crystal & symmetry & method & result \\
\hline
Zr₆MnGe₂ & P6̄2m & r²SCAN & average Bader volume of Zr 17.7 Å^3; average Bader volume of Mn 22.9 Å^3; average Bader volume of Ge 26.3 Å^3 \\
h-barium titanium oxide & - & r²SCAN & average Bader volume of Ba 21.2 Å^3; average Bader volume of Ti 6.9 Å^3; average Bader volume of O 12.7 Å^3 \\
Ga7Al5 & C2/m & r²SCAN & average Bader volume of Ga 18.5 Å^3; average Bader volume of Al 14.6 Å^3 \\
Sr₂LaPaP₄ & P2/m & r²SCAN+rVV10 & average Bader volume of Sr 19.6 Å^3; average Bader volume of La 21.8 Å^3; average Bader volume of Pa 21.0 Å^3; average Bader volume of P 33.5 Å^3 \\
Hf₃Zr₂Pt₃ & P6₃/mcm & r²SCAN & average Bader volume of Hf 16.1 Å^3; average Bader volume of Zr 13.5 Å^3; average Bader volume of Pt 26.8 Å^3 \\
BaMgPd₂ & R3̄m & r²SCAN & average Bader volume of Ba 29.6 Å^3; average Bader volume of Mg 8.5 Å^3; average Bader volume of Pd 31.3 Å^3 \\
Na2Pt3O8 & C2/m & r²SCAN & average Bader volume of Na 8.9 Å^3; average Bader volume of Pt 12.7 Å^3; average Bader volume of O 14.2 Å^3 \\
Ta₂FeGa₃ & P6₃/mmc & r²SCAN & average Bader volume of Ta 16.4 Å^3; average Bader volume of Fe 12.9 Å^3; average Bader volume of Ga 14.0 Å^3 \\
AgTiTe₃ & P2₁/m & r²SCAN+rVV10 & average Bader volume of Ag 21.6 Å^3; average Bader volume of Ti 10.9 Å^3; average Bader volume of Te 35.3 Å^3 \\
Ca5Al2 & Ibam & r²SCAN & average Bader volume of Ca 18.7 Å^3; average Bader volume of Al 65.4 Å^3 \\
CaRuSi2 & P21/m & r²SCAN & average Bader volume of Ca 13.4 Å^3; average Bader volume of Ru 21.8 Å^3; average Bader volume of Si 18.5 Å^3 \\
AuCr₂Te₄ & Fd3̄m & r²SCAN+rVV10 & average Bader volume of Au 28.0 Å^3; average Bader volume of Cr 12.3 Å^3; average Bader volume of Te 32.7 Å^3 \\
Pd₂NiAl & Fm3̄m & r²SCAN & average Bader volume of Pd 18.1 Å^3; average Bader volume of Ni 11.1 Å^3; average Bader volume of Al 6.1 Å^3 \\
Ni₁₅Zn₄Ge & P4/mmm & r²SCAN & average Bader volume of Ni 11.1 Å^3; average Bader volume of Zn 10.4 Å^3; average Bader volume of Ge 12.2 Å^3 \\
LaHfNi10 & Pmmm & r²SCAN & average Bader volume of La 19.1 Å^3; average Bader volume of Hf 13.6 Å^3; average Bader volume of Ni 12.5 Å^3 \\
C₃H₆O₂ & P2₁/c & r²SCAN+rVV10 & average Bader volume of C 7.7 Å^3; average Bader volume of H 5.5 Å^3; average Bader volume of O 17.0 Å^3 \\